First-principles data

| crystal | symmetry | case | theory | remark | result | experiment |
|---|---|---|---|---|---|---|
| Ge2Si | #12 | Mn on the Si site (next to 4 Ge), with 12.5% manganese | r2SCAN | - | lattice constant a 20.54 Å; lattice constant b 3.971 Å; lattice constant c 6.860 Å; mean distance from the doped site to its 4 nearest neighbours 2.443 Å; change in volume per atom 0.896 % | - |
| GeBi2Te4 | - | P on the Te site (next to 3 Bi) in a sheet, site fraction 1/16 | r2SCAN | doubtful | net spin moment of the cell 0.333 μB; largest spin moment on one atom 0.035 μB | - |
| P | #64 | neutral P self-interstitial, 48-atom simulation cell, with respect to the elemental phases | PBE+D3(BJ) | - | formation energy 2.1 eV | - |
| BiSbTe3 | #10 | - | PBE | doubtful: the gap is so narrow that the bands may be crossed or inverted | calculated smallest direct gap 0.069 eV | - |
| TaMoCN | #187 | - | LDA | - | density of states within about 0.4 eV of the Fermi level 0.442 states/eV per atom | - |
| NiCuAl | #156 | (11-20) slab, film thickness 6.6 Å | MACE-MPA-0 (machine-learned potential) | - | surface energy 1.5 J/m² | - |
| CuAgIn2Se4 | #82 | - | PBE | - | formation energy -0.4 eV per atom | - |
| Cu2GaAlO4 | #58 | - | MACE-MPA-0+D3(BJ) (machine-learned potential) | - | bulk modulus 160 GPa | - |
| AuNiPdSn | #156 | (11-20) slab, film thickness 4.0 Å | PBEsol | - | density of states within about 0.2 eV of the Fermi level 0.671 states/eV per atom | - |
| SO6I2 | #15 | atomically thin sheet, 1-layer slab | PBE+D3(BJ) | - | hole mass (harmonic mean over directions) 0.820 m_e | - |
| argutite (GeO2) | - | (100) slab, film thickness 15.6 Å | HSE06@PBE | - | calculated smallest direct gap 3.317 eV | bulk GeO2 (rutile, P42/mnm): band gap 4.68 eV |
| In3GaAs4 | #1 | - | r2SCAN | - | calculated gap between filled and empty levels 0.163 eV | - |
| Sc3YAl2N6 | C2 | - | PBE | - | lattice constant a 5.401 Å; lattice constant b 9.729 Å; lattice constant c 5.398 Å | - |
| InTe | #160 | atomically thin sheet, 1-layer slab | RPBE+D3 | - | ionization energy 5.4 eV | - |
| CuSi2P3 | #156 | Ge on the P site (next to 4 Si), site fraction 1/12 | PBE | - | lattice constant a 3.751 Å; lattice constant c 9.230 Å; mean distance from the doped site to its 4 nearest neighbours 2.383 Å; change in volume per atom 1.408 % | - |
| SnGeBi4Te8 | #8 | - | LDA | doubtful: it includes the strain energy of another functional's geometry | formation energy -0.2 eV per atom | - |